First-principles data

We ran GGA-PBEsol on Hf2VC3 (P-3m1) and found that its energy of formation is -0.79 eV/atom.